Calculated properties

r2SCAN meta-GGA gives the (011) surface of Ti₃N₂ in Immm a γ_surf of 2.39 J m⁻².
r2SCAN meta-GGA gives the (001) surface of Mg₃Zn₁₂SnTe₁₆ in I4̄m2 a γ_surf of 0.38 J m⁻².
r2SCAN meta-GGA gives the (110) surface of Ho₆Ni₂Ga in Immm (ISPIN = 1) a γ_surf of 1.18 J m⁻².
r²SCAN+rVV10 gives the (103) surface of Au6InAl2 in I4/mmm a γ_surf of 1.14 J m⁻².
r2SCAN meta-GGA predicts that the (321) surface of A15 niobium has a γ_surf of 2.26 J m⁻². Measurements on Nb (Im-3m) find a mean surface energy of 2.1 J/m² (high temperature, printed temperature unit doubtful).
r2SCAN meta-GGA gives the (0001) surface of InTi₄N₃ in P6₃/mmc a γ_surf of 1.78 J m⁻².
r2SCAN meta-GGA predicts that the (11-21) surface of HoNiAl in P-62m (no spin) has a γ_surf of 1.45 J m⁻².
r2SCAN meta-GGA gives the (10-11) surface of La4TeS3 in P63/mmc a γ_surf of 0.87 J m⁻².
r2SCAN meta-GGA gives the (202̄1) surface of CoIr in P6̄m2 a γ_surf of 2.55 J m⁻².
r²SCAN+rVV10 predicts that the (103) surface of Pb4CrSn11Te16 in I4/mmm has a γ_surf of 0.37 J m⁻².
r²SCAN+rVV10 predicts that the (001) surface of Nb₅GaSn₂ in I4/mcm has a γ_surf of 2.15 J m⁻².
r²SCAN+rVV10 predicts that the (110) surface of MgAgAs-type hafnium nickel tin (ISPIN = 1) has a γ_surf of 2.35 J m⁻².
r2SCAN meta-GGA gives the (110) surface of Hf₂Pt₃Zn in P4mm a γ_surf of 1.51 J m⁻².
r²SCAN+rVV10 gives the (100) surface of thallium magnesium chloride in Pnma a γ_surf of 0.41 J m⁻².
r²SCAN+U predicts that the (110) surface of MgFeGaO₄ in P4₁22 has a γ_surf of 1.52 J m⁻².
r2SCAN meta-GGA gives the (010) surface of AgMgGaTe₃ in Cm a γ_surf of 0.28 J m⁻².
r²SCAN+rVV10 predicts that the (211) surface of La₈Sn₅Bi in I4̄ has a γ_surf of 1.06 J m⁻².
r2SCAN meta-GGA predicts that the (101̄) surface of Ti₇Re(CO₃)₁₆ in P1̄ (remark: may be polar) has a γ_surf of 0.65 J m⁻².
r2SCAN meta-GGA gives the (010) surface of Th₂Al₃Si in Pmm2 a γ_surf of 1.22 J m⁻².
r2SCAN meta-GGA gives the (100) surface of L12 triiron aluminide a γ_surf of 2.35 J m⁻².
r2SCAN meta-GGA predicts that the (031) surface of Nb₂IrB₂ in Pnnm has a γ_surf of 2.79 J m⁻².
r2SCAN meta-GGA predicts that the (101) surface of ZrWMo in Imma has a γ_surf of 3.00 J m⁻².
r2SCAN meta-GGA gives the (145̄0) surface of Y₃Pd₄ in R3̄ a γ_surf of 1.18 J m⁻².
r2SCAN meta-GGA gives the (20-1) surface of Ta3Te4S2 in C2/m a γ_surf of 0.04 J m⁻².
r²SCAN+rVV10 predicts that the (100) surface of BaC₂O₂N₄·3H₂O in P2₁/c has a γ_surf of 0.29 J m⁻².
r²SCAN+rVV10 predicts that the (100) surface of AgZn₂F₅ in Cmcm has a γ_surf of 0.64 J m⁻².
r2SCAN meta-GGA gives the (101) surface of SrBe8Cd7Sn16P32 in P-4 a γ_surf of 0.77 J m⁻².
r2SCAN meta-GGA gives the (112̄6) surface of BaMg₆O(PO₄)₄ in R3̄m (remark: perhaps lowered by a distortion) a γ_surf of 0.80 J m⁻².
r2SCAN meta-GGA gives the (021) surface of MnFeSi₂ in P2₁ a γ_surf of 1.91 J m⁻².
r2SCAN meta-GGA gives the (102) surface of YAgSb2 in P4/nmm a γ_surf of 0.70 J m⁻².
r2SCAN meta-GGA gives the (111̄) surface of ZrMoO₄ in P2/c a γ_surf of 1.12 J m⁻².
r2SCAN meta-GGA predicts that the (110) surface of Ag₂HgGeTe₄ in I4̄ has a γ_surf of 0.30 J m⁻².